DFT results

| crystal | system | functional | remark | result |
|---|---|---|---|---|
| AlH(CH3) adsorbed on Al/Co-terminated CoAl(110) precovered with 3.3 CH2CHCH2 per nm² | 0.91 nm² cell | rev-vdW-DF2 | - | net QTAIM charge on the adsorbate 0.61 e; ΔΦ (after minus before adsorption) -0.09 eV; highest unscaled harmonic adsorbate frequency ω$_{max}$ 3001 cm^-1 |
| ZnF2(110) | ligand transfer F* + Hacac → acac* + HF, which hands acac to a top Zn atom (originally bonded to 5 F), 1.65 nm² cell | ωB97M-V//r²SCAN+rVV10 | not checked against measurements; the product has a lower form | reaction energy from the separated reactants to the separated products 0.00 eV; ΔE$_{des}$ of the gaseous product 0.82 eV |
| surface reaction SiH$_2$Cl$_2$* → SiH$_2$Cl* + Cl* on silicon-terminated TaSi$_2$(10-12) precovered with 3.9 N(CH$_3$)$_2$/nm² | 1.53 nm² cell | rev-vdW-DF2 | this method missed its lab check on clean surfaces' barriers; the layer rearranges into a higher form than its reference, and a lower one may exist; it binds differently on the clean surface; further bonds break past the saddle | TS energy shift, covered minus clean surface, gas-referenced 1.04 eV |
| diamond (C) | interstitial nitrogen atom, net spin 0 μB at charge +1 and 1 μB at charge 0 | HISS | such values missed their lab check | structural relaxation energy of the q = +1 state from the atomic positions of the q = 0 state 0.11 eV; S$_{HR}$ in charge state +1, from the geometry of charge state 0 1.2; effective phonon energy at charge +1, +1/0 configuration coordinate 91 meV; structural relaxation energy of the q = 0 state from the atomic positions of the q = +1 state 0.12 eV; S$_{HR}$ in charge state 0, from the geometry of charge state +1 1.3; effective phonon energy at charge 0, +1/0 configuration coordinate 96 meV |